First-principles data

r2SCAN meta-GGA predicts that hexagonal Rb₃Mo₁₅Se₁₇ (P6₃/m) has a total magnetic moment per atom of 0.00 μB/atom.

r2SCAN meta-GGA gives cubic Co₂FeAl (Fm-3m) a total magnetic moment per atom of 1.25 μB/atom. Experiment gives it a saturation moment per atom of 1.3 μB (Heusler, polycrystal, 4.2 K, SQUID magnetometry).

r²SCAN+rVV10 gives hexagonal VMo₇S₁₆ (P-6m2) a total magnetic moment per atom of 0.00 μB/atom.

r2SCAN meta-GGA gives Cu3SbSe4 (P-43m) a total magnetic moment per atom of 0.00 μB/atom.

r2SCAN meta-GGA gives tetragonal TiNbC₂ (P4/mmm) a total magnetic moment per atom of 0.00 μB/atom.

optB86b-vdW gives In3Te4 (R-3m) a total magnetic moment per atom of 0.00 μB/atom.

r²SCAN+rVV10 gives tetragonal Pb₃GeTe₄ (P4/mmm) a total magnetic moment per atom of 0.00 μB/atom.

r2SCAN meta-GGA gives Ni4GaGe3 (Cm) a total magnetic moment per atom of 0.00 μB/atom.

r2SCAN meta-GGA predicts that rhombohedral RbHoO₂ (R-3m) (remark: 4f moments left out) has a total magnetic moment per atom of 0.00 μB/atom.

r²SCAN+U predicts that rhombohedral ZnMoO₂ (R-3m) has a total magnetic moment per atom of 0.00 μB/atom.

r²SCAN+rVV10 predicts that half-Heusler ScNiSb has a total magnetic moment per atom of 0.00 μB/atom.

r2SCAN meta-GGA gives cubic VMo₃ (Fm-3m) a total magnetic moment per atom of 0.00 μB/atom.

r²SCAN+rVV10 predicts that scheelite-type HfGeO₄ has a total magnetic moment per atom of 0.00 μB/atom.

DFT (PBEsol) predicts that orthorhombic ScNiP (Pnma) has a total magnetic moment per atom of 0.00 μB/atom.

HSEsol gives orthorhombic TlBi₁₁In₂₀Se₄₈ (F222) a total magnetic moment per atom of 0.00 μB/atom.

r2SCAN meta-GGA predicts that monoclinic Sc₃MoN₄ (P2/c) has a total magnetic moment per atom of 0.00 μB/atom.